tetragonal lanthanum vanadate, neutral vacant oxygen site (Va_O)
functional: DFT (r2SCAN)
total magnetic moment difference (cell with one vacancy minus perfect cell): 0.00 μ_B

RhCu7Al6 [R3m], neutral vacant copper site (VCu)
functional: DFT (r2SCAN)
total magnetic moment difference (cell with one vacancy minus perfect cell): 0.00 μ_B

ZnSiSe2 [Pnma], neutral vacant zinc site (VZn)
functional: r²SCAN+rVV10
total magnetic moment difference (cell with one vacancy minus perfect cell): 0.00 μ_B

KNa11BiNb3O16 [P1], neutral vacant oxygen site (VO)
functional: DFT (r2SCAN)
total magnetic moment difference (cell with one vacancy minus perfect cell): 0.00 μ_B

indium arsenate [P3_121], neutral vacant oxygen site (VO)
functional: hybrid DFT (HSE06)
total magnetic moment difference (cell with one vacancy minus perfect cell): 0.00 μ_B

LiCaMg4Cr4Si5O20(AsO4) [I-4c2], neutral vacant oxygen site (VO)
functional: r²SCAN+U
total magnetic moment difference (cell with one vacancy minus perfect cell): 0.00 μ_B

Ge7Si25 [P1], neutral vacant silicon site (VSi)
functional: DFT (r2SCAN)
total magnetic moment difference (cell with one vacancy minus perfect cell): 0.03 μ_B

Li2Zn2S3 [P4_2/nmc], neutral vacant zinc site (VZn)
functional: DFT (r2SCAN)
total magnetic moment difference (cell with one vacancy minus perfect cell): 1.64 μ_B

Ba4GeTe2 [Pbam], neutral Te vacancy
functional: r²SCAN+rVV10
total magnetic moment difference (cell with one vacancy minus perfect cell): 0.01 μ_B

KBa3Ir6O19 [R3], neutral vacant oxygen site (VO)
functional: DFT (r2SCAN)
total magnetic moment difference (cell with one vacancy minus perfect cell): 0.41 μ_B

Ni2Pd5 [I4/mmm], neutral Ni vacancy
functional: DFT (r2SCAN)
total magnetic moment difference (cell with one vacancy minus perfect cell): -0.55 μ_B

PdCuBe4 [F-43m], neutral Cu vacancy
functional: r²SCAN+rVV10
total magnetic moment difference (cell with one vacancy minus perfect cell): 0.00 μ_B

MgNiO2 [P4/mmm], neutral Ni vacancy
functional: r²SCAN+U
total magnetic moment difference (cell with one vacancy minus perfect cell): 0.00 μ_B

spinel magnesium orthogermanate, neutral vacant oxygen site (VO)
functional: DFT (r2SCAN)
total magnetic moment difference (cell with one vacancy minus perfect cell): 0.00 μ_B

CaV3O6 [P42/nmc], neutral O vacancy
functional: DFT (r2SCAN)
total magnetic moment difference (cell with one vacancy minus perfect cell): 2 μ_B

Mn4Sc3HfTi8O24 [R3], neutral O vacancy
functional: DFT (r2SCAN)
total magnetic moment difference (cell with one vacancy minus perfect cell): 0.00 μ_B